Simulation summary

pseudomorphic Zn on bare MgO(100) | rev-vdW-DF2 (remark: the same calculation in r2SCAN+rVV10 missed its lab check on wetting) | layer 1 addition energy per atom, relative to the equilibrium bulk metal (negative: wets) 0.59 eV | formation energy per atom of monolayer 2 relative to the unstrained bulk metal 0.19 eV | formation energy per atom of monolayer 3 relative to the unstrained bulk metal 0.06 eV | surface energy change Δγ at 1 ML, with the film metal referenced to its bulk 1.08 J/m2 | mean adatom binding energy in the first ML, gas-phase atom reference (positive = bound) 0.51 eV
GaN, vacancy–Sn complex (v(N)–Sn(Ga)), net spin 1 μB at charge +1 and 0 μB at charge 0 | DFT-HSE06 | offset ΔQ of the potential energy curve minima for charge states +1 and 0 3.54 amu^½ Å | max. atomic displacement, +1/0 0.23 Å
an isolated pair of neutral Mg and Ti atoms, lowest electronic state found, positive if the Ti end is positive | scalar-relativistic r²SCAN | net electric dipole at a pair distance of 0.45 Å 2.58 D | net electric dipole at a pair distance of 0.5 Å 2.82 D | net electric dipole at a pair distance of 0.6 Å 3.19 D | net electric dipole at a pair distance of 0.7 Å 3.04 D | net electric dipole at a pair distance of 0.8 Å 2.49 D | net electric dipole at a pair distance of 0.9 Å 0.00 D
TaC (space group Fm-3m), Au in an interstitial position (Au(i)) | PBEsol on r²SCAN geometries (remark: not checked against measurements; it pushes an atom of C off its site) | solution energy of Au relative to bulk Au 10.14 eV
zinc-blende GaAs (space group F-43m), W on Ga's site, in the growth that favours it most, with chemical potentials relative to the elements of 0 eV for W and -0.75 eV for Ga | r²SCAN with HSE06 band edges (remark: the defect may not keep this charge in a larger cell; not checked against measurements) | E_f(q = -2, E_F = E_VBM) 5.94 eV
La4C2Br5 (space group Immm), r2SCAN structure, axes a < b < c | DFT-PBEsol (remark: without dispersion, so weakly bound layers or chains may lie too far apart) | G/A (ballistic) across (111) 0.169 ×10¹⁵ S/m²
a-InGaO (In:Ga = 1:2), In atom (neighbours O at 2.19, 2.21, 2.23, 2.28 and 2.30 Å; H at 1.87 Å; nearest metal Ga at 3.14 Å; 1.87 Å from the defect) at interstitial H (charge -1; as H on metal; nearest metals In at 1.9 Å, In at 1.9 Å, Ga at 2.7 Å, Ga at 2.8 Å and Ga at 3.3 Å) | DFT-r2SCAN (remark: such values missed their lab check, which had only other elements; a learned potential made the glass; usually not the lowest form at this charge; the sign means little, as η is near 1) | C_Q(¹¹⁵In) 205 MHz | quadrupolar asymmetry 0.95
alpha-Ga2O3, Zn in an interstitial position (Zn(i)), in the growth that favours it most, with chemical potentials relative to the elements of -0.41 eV for Zn | r²SCAN with HSE06 band edges + a hydrogenic model with r²SCAN's band mass (remark: a lower state may be missing; not checked against measurements) | E_f(q = +1, E_F = E_VBM) 0.97 eV | E_f(q = 0, E_F = E_VBM) 5.59 eV
amorphous HfO2 film surface with an areal OH density of 6.7/nm², reaction C3H7O* → C3H6 + O* + H* at a full inhibitor layer of isopropanol (bound by iPrOH + OH* → C3H7O* + H2O; 5.0 per nm²), 1.19 nm² cell | r²SCAN+rVV10 (remark: one patch of a glass that a learned potential made) | H-O distance of the bond formed in the reaction, in the product geometry 0.96 Å
a-Al2O3 on monolayer WSe2, W atom (bonded to 6 Se at 2.52 to 2.53 Å; 3.2 Å into the monolayer WSe2 from the interface) in a stack | r²SCAN ΔSCF on HSE06+D3(BJ) geometries (remark: atoms' shifts narrowly missed their lab check; one small model of the interface) | core-level W 4f binding-energy shift (relative to the mean line inside the monolayer WSe2) 0.01 eV
low-k organosilicate glass (SiCOH) with a 1:3 CH3:Si ratio (Si30C10O55H30 supercell), reaction Si-O + NH3 → Si-NH2 + H-O of one molecule with one Si-O bond, at one 1.61 Å bond picked as typical, with the attacked Si bonded to 4 O, and the leaving O to 2 Si at an angle of 132° to the bond | r²SCAN+rVV10 (remark: barely checked against measurements; the glass is a bond-switching model; probably about 0.2 eV too low, to judge by coupled cluster on molecules) | barrier height ΔE‡ relative to the infinitely separated molecule and glass 1.63 eV | activation barrier ΔE‡ referenced to the molecule's most stable precursor state at the bond 1.99 eV
Y2Si2O7 in non-crystalline form, reaction Y-O + H2O → Y-OH + H-O of one molecule with one Y-O bond, at one 2.19 Å bond picked as typical, with the attacked Y bonded to 7 O, and the leaving O to 1 Si and 2 Y at angles of 108° and 141° to the bond | transition-state theory on r²SCAN+rVV10 (remark: not checked against measurements; a learned potential made the glass; other bonds change too; the search is unsure in glasses with a metal; the attacked bond doesn't fully break; no tunnelling or back reaction) | log10 of the first-order rate constant in s⁻¹ at 400 °C for a molecule adjacent to the bond 11.1 | log10 of the reaction rate per bond in s⁻¹ at 400 °C, in equilibrium with the gas at 1 bar -0.2 | log10 of the first-order rate constant in s⁻¹ at 900 °C for a molecule adjacent to the bond 12.0 | log10 of the reaction rate per bond in s⁻¹ at 900 °C, in equilibrium with the gas at 1 bar 1.9
the reaction SiH* → H* + Si* on Si-terminated IrSi(011) (axes b < a < c) | rev-vdW-DF2 (remark: not checked against measurements) | Δ_rE for separately adsorbed species -0.13 eV
amorphous indium gallium zinc oxide with an atomic ratio of In:Ga:Zn = 3:1:2, O atom (bonded to 3 In and 1 Zn; 2.92 Å from the defect) at interstitial H (charge +1; as a hydroxyl; nearest metals Zn at 2.3 Å, Zn at 2.3 Å, Zn at 2.5 Å, In at 2.6 Å and In at 2.7 Å) | HSE06 on r²SCAN geometries (remark: such values missed their lab check; a learned potential made the glass) | electric quadrupole coupling constant C_Q of the O-17 nucleus 1.42 MHz
amorphous indium gallium zinc oxide with an atomic ratio of In:Ga:Zn = 2:1:2, In atom (neighbours O at 2.09, 2.11, 2.12, 2.19 and 2.24 Å; nearest metal Ga at 3.25 Å; 2.36 Å from the defect) at an O vacancy (charge +2; the missing O was bonded to 2 In, 1 Ga and 1 Zn; nearest metals Zn at 2.0 Å, Ga at 2.4 Å, In at 2.4 Å, In at 2.4 Å and Zn at 3.2 Å) | r²SCAN ΔSCF (remark: not checked against measurements; a learned potential made the glass; includes a lasting rearrangement of the glass; without the cell's charged background, about 0.2 eV higher per unit of positive charge) | In 3d core-level binding energy shift relative to the In average in the defect-free film 0.67 eV
PF2(ads) → PF(ads) + F(ads) on the Rh(211) surface | optB88-vdW//rev-vdW-DF2 (remark: the same calculation in rev-vdW-DF2 missed its lab check) | barrier height from the adsorbed reactant to the transition state 0.50 eV
isolated Mo atom on a suspended pristine InSe monolayer | rev-vdW-DF2 on r²SCAN+rVV10 geometries (remark: the same calculation in r2SCAN+rVV10 missed its lab check; the top is a crossing of two electronic states; the highest hop lies on one face, not in the crossing) | energy at the top of the pass-through barrier, relative to the atom far from the sheet -1.18 eV
TiN (space group Fm-3m), V_Ti–B complex, B next to 3 N, including the vacancy's formation, B taken from B2H6 with release of H2, removed Ti referred to the pure element | r²SCAN+rVV10 on rescaled r²SCAN geometries (remark: not checked against measurements) | energy of solution ΔE_sol (ZPE not included) 4.63 eV | ΔE_sol (with r2SCAN ZPE correction) 4.33 eV
ZnO, H–vacancy complex (H(i)–v(O)), net spin 0 μB at charge +3 and 1 μB at charge +2, in a metastable form at charge +2 | HISS (remark: one charge is never the lowest (negative U); the pair isn't bound at some charges) | offset ΔQ of the potential energy curve minima for charge states +3 and +2 5.69 amu^½ Å | max. atomic displacement, +3/+2 0.40 Å
Si⁻ + O channel of DEA to gaseous SiO | PBE0-D3(BJ)//ωB97X-D3(BJ) (remark: not checked against measurements) | 0 K thermochemical threshold energy 6.38 eV
amorphous indium gallium zinc oxide with an atomic ratio of In:Ga:Zn = 1:1:2, O atom (neighbours Ga at 1.83 Å (which has 4 O), Zn at 1.87 Å (4 O), Zn at 1.93 Å (4 O)), defect-free, quenched sample 4, 1 eV broadening, energy scale calibrated to ZnO's measured peak | LAK with a full core hole on r²SCAN geometries (remark: not checked against measurements; a learned potential made the glass) | σ_peak (O K-edge absorption, 1st of 2 peaks) 1.12 Mb | O K-edge absorption cross section at the 2nd of 2 peaks 0.56 Mb
wurtzite GaN with 16.7% Sb on the cation sublattice, stress-free, one quasi-random Ga40Sb8N48 cell | r²SCAN+rVV10 (remark: this method missed its lab check; the gap is narrow, which makes responses unsure) | high-frequency dielectric constant perpendicular to the c axis 8.06 | high-frequency relative permittivity ε_∞ along c 8.98
the gas-phase dissociative electron attachment e⁻ + ZnCl2(OMe2) → ZnCl(OMe2)⁻ (as loosely held pieces) + Cl | B2GP-PLYP-D3(BJ)//ωB97X-D3(BJ) (remark: not checked against measurements) | 0 K thermochemical threshold energy 2.74 eV
P_Se substitutional impurity in unsupported Janus monolayer MoSSe with 2H structure | dielectric-dependent range-separated hybrid r²SCAN | favoured charge state q for E_F in the middle of the gap -1 e | maximum stable defect charge q_max 0.00 e | smallest stable q (signed) -1 e
perovskite-phase SrHfO3 with Y occupying 1 of the Hf sites and F occupying 1 of the O sites in 8 formula units, lowest arrangement found, stress-free, space group P1, pseudocubic axes a ≤ b ≤ c | r²SCAN+rVV10 (remark: not checked against measurements) | unit-cell edge length a 4.096 Å | b-axis length 4.098 Å | lattice parameter c 4.099 Å | V/Z 68.82 Å^3 | average bond angle at anions shared by neighboring octahedra 155.7 ° | greatest deviation of any interaxial angle from 90° 0.4 °
the reaction Ir(hfac)(CO)2* → Ir(CO)2* + hfac* on Ir(111), hfac: hexafluoroacetylacetonate | harmonic transition-state theory on r²SCAN+rVV10//rev-vdW-DF2 (remark: the same calculation in rev-vdW-DF2 missed its lab check on barriers; DFT didn't follow the whole path) | lg(k_fwd/s⁻¹) at 200 °C 4.6 | lg(k_fwd/s⁻¹) at 300 °C 6.1 | lg(k_fwd/s⁻¹) at 400 °C 7.2 | log10 of the backward rate constant in site⁻¹ s⁻¹ at 300 °C and unit coverages 6.1 | common logarithm of the reaction probability per molecule striking the surface from the gas at 300 °C 0.0
Rh2Si(110) slab (space group Pnma), outer planes as cut: Rh/Rh/Rh/Si at depths of 0.0/0.2/0.6/0.8 Å, axes: 5.5 × 3.9 × 7.4 Å | optB88-vdW//rev-vdW-DF2 (remark: not checked against measurements) | surface energy per unit area (at mid-range chemical potentials) 2.45 J/m2
gas-phase dissociative ionization e⁻ + SnH3(OSiMe3) → SnH2(OSiMe3) + H⁺ + 2 e⁻ | PBE0-D3(BJ)//ωB97X-D3(BJ) (remark: not checked against measurements) | 0 K thermochemical threshold energy 16.66 eV
alpha-Al2O3, Zn–C complex (Zn(Al)–C(Al)), charge +2, C1 symmetry, atom: the defect's C, with 3 O as neighbours | DFT-r2SCAN | largest eigenvalue of the on-site force-constant matrix (all other atoms held fixed) 70.1 eV/Å² | second-largest eigenvalue of the single-atom Hessian (all other atoms frozen) 64.1 eV/Å² | minimum principal value of the onsite force-constant tensor Φ_ii (all other atoms clamped) 23.7 eV/Å²
silicon nitride wet-etch step in which aqueous H3O⁺ breaks the Si-N bond of the model cluster Si(NH2)2(OH)-NH2 by acid hydrolysis, 3 further explicit waters, etchant at 1 mol/L, associative path | ωB97M-V/SMD//B3LYP-D4 (remark: this method missed its lab check; ωB97M-V's Si-N barriers are far below those from measured etch rates) | gas-phase electronic term ΔE‡_gas of the Gibbs energy of activation at 25 °C 22.9 kJ mol⁻¹ | continuum solvation correction ΔΔG_solv to the free-energy barrier at 25 °C 27.9 kJ mol⁻¹ | vibrational zero-point term in the activation Gibbs energy at T = 25 °C -13.2 kJ mol⁻¹ | thermal enthalpy correction to ΔG‡ (excluding ZPE) at 25 °C 2.3 kJ mol⁻¹ | entropy term (-TΔS) of the free energy barrier at 25 °C -6.5 kJ mol⁻¹
an isolated pair of neutral Ba and Au atoms, lowest electronic state found, relative to the separate atoms | scalar-relativistic ωB97M-V (remark: not checked against measurements) | pair potential V(r) at r = 1.5 Å 38.72 eV | pair potential V(r) at r = 1.6 Å 25.07 eV | pair potential V(r) at r = 1.8 Å 10.16 eV | pair potential V(r) at r = 2 Å 3.365 eV | pair potential V(r) at r = 2.2 Å 0.180 eV | pair potential V(r) at r = 2.4 Å -1.347 eV
a-InZnO (In:Zn = 1:3), O atom (bonded to 1 In and 3 Zn; 3.73 Å from the defect) at interstitial H (charge -1; as a hydroxyl; nearest metals Zn at 2.2 Å, In at 2.4 Å, Zn at 2.5 Å, In at 2.6 Å and Zn at 2.6 Å) | DFT-r2SCAN (remark: not checked against measurements; a learned potential made the glass; it may ionize in a larger cell; metals trap two of the electrons, and in HSE06 such forms are almost never as stable as charge +1; includes a lasting rearrangement of the glass; without the cell's charged background, about 0.2 eV higher per unit of positive charge; with the core hole its sign may differ) | O 1s binding energy shift without final-state effects, relative to the O average in the defect-free film -0.03 eV | initial-state O 1s core-level binding energy shift relative to the same atom in the defect-free structure -0.09 eV